Calculated properties

According to r2SCAN-D4//ωB97X-D3(BJ), the gas-phase dipolar dissociation e⁻ + NbF → Nb⁺ + F⁻ + e⁻ (remark: not checked against measurements; an atom's spin-orbit lowering may be too small) has a minimum energy thermochemically required for the reaction at 0 K of 9.62 eV. According to r²SCAN, an O atom (bonded to 1 In, 2 Ga and 1 Zn; to 2 In and 2 Ga without the defect; 3.77 Å from the defect) at interstitial H (charge -1; as a hydroxyl; nearest metals Ga at 2.4 Å, Zn at 2.6 Å, Zn at 2.8 Å, In at 2.9 Å and Ga at 3.0 Å) in a-In–Ga–Zn–O with cation ratio In:Ga:Zn = 4:2:3 (remark: such values missed their lab check; a learned potential made the glass; metals trap two of the electrons, and in HSE06 such forms are almost never as stable as charge +1) has a C_Q(¹⁷O) of -3.82 MHz and a η_Q of 0.72.